{"formula": "cubic ZrSBr", "sg": "F-43m", "xc": "r2SCAN", "density [g/cm³]": 4.37, "cohesive energy [eV/atom]": 5.01}
{"formula": "Ni3Ge alloyed with 3.2% Cu occupying Ge sites", "xc": "VASP (PBEsol), unrelaxed", "antiphase boundary energy on the cross-slip plane [mJ/m²]": 442, "change of the lattice constant by the solute [%]": -0.159}
{"formula": "H2N–Si–Si–NH2 surface dimer under +1.5% strain", "xc": "Quantum ESPRESSO (PBE, equivalent core)", "Si 2p shift of the left atom [eV]": 0.62, "Si 2p shift of the right atom [eV]": 0.57}
{"formula": "orthorhombic TiAcRbO4", "sg": "P212121", "xc": "r2SCAN", "electronic permittivity by r2SCAN": 3.63}
{"formula": "trigonal HfBrCl", "sg": "P3m1", "xc": "r2SCAN+rVV10", "formation energy [eV per atom]": -1.58}
{"formula": "tetragonal Hg2Na4K2O5", "sg": "I4/mmm", "xc": "r2SCAN", "formation energy [eV per atom]": -1.22}
{"formula": "rhombohedral Mo6MgS8(21-31)", "sg": "R-3", "xc": "r2SCAN", "remark": "perhaps lowered by a distortion", "surface energy [J/m²]": 0.47}
{"formula": "orthorhombic Cd2HgF6", "sg": "Immm", "xc": "HSE06", "computed band gap [eV]": 4.05}
{"formula": "orthorhombic CuTmEuS3", "sg": "Cmcm", "xc": "r2SCAN", "formation energy [eV per atom]": -1.94}
{"formula": "Mg2NiRh2Sn4", "sg": "P-3m1", "xc": "r2SCAN", "magnetic moment [μB per atom]": 0.00}
{"formula": "LiMgPtSb", "sg": "F-43m", "case": "compare: mixture", "xc": "RPBE", "volume in RPBE [Å³ per atom]": 17.93, "formation energy in RPBE [eV per atom]": -0.583}
{"formula": "H3CO–Si(O)–O–Si–OH dimers at +0.5% strain", "xc": "VASP (PBE, half hole)", "O 1s shift [eV]": 0.31, "Si 2p shift of the left atom [eV]": 1.98, "Si 2p shift of the right atom [eV]": 1.66}
{"formula": "rhombohedral Cr2Li2CO2", "sg": "R-3m", "xc": "r2SCAN", "volume [Å³ per atom]": 8.6}
{"formula": "tetragonal NiEr2Te2", "sg": "P-4m2", "xc": "r2SCAN", "remark": "4f levels left out", "computed band gap [eV]": 0.00}
{"formula": "trigonal PbSi2O6(10-11)", "sg": "P-31m", "xc": "HSE06, with the vacuum from r2SCAN+rVV10", "ionisation energy by HSE06 [eV]": 9.06, "electron affinity by HSE06 [eV]": 6.32}
{"formula": "tetragonal Rh2LaP2(100)", "sg": "P4/nmm", "xc": "learned potential, on a structure that it relaxed and DFT didn't", "adsorption energy of H by a learned potential, which relaxed the structure [eV]": -0.42, "adsorption energy of CH3 by a learned potential, which relaxed the structure [eV]": 0.35, "adsorption energy of H less that of CH3 by a learned potential, which relaxed the structure [eV]": -0.76}